Calculated properties

compound & case & functional & remark & standard Gibbs energy change at 25 °C [kJ/mol] \\
\hline
aqueous conversion of [GeCl3(OH)2]⁻ (trigonal bipyramidal, singlet) to [GeCl3(OH)2(H2O)]⁻ (octahedral, singlet) & any H2O consumed or released counted as liquid water & ωB97M-V/SMD//B3LYP-D4 with no outer waters & not checked against measurements & 27.3 \\
aqueous conversion of [Ga(C4H3O6)(H2O)3] (octahedral, singlet, ligand bound by 1 alcohol O and 2 carboxyl O, protonated at alcohol O) to [Ga(C4H4O6)(OH)(H2O)2] (octahedral, singlet, ligand bound by 1 alcohol OH and 2 carboxyl O, protonated at alcohol O and coordinated alcohol O) & balanced by liquid water; ligand, in any protonation state: L-tartrate & PBE0-D3(BJ)/SMD//B3LYP-D4 with no outer waters & not checked against measurements & 7.6 \\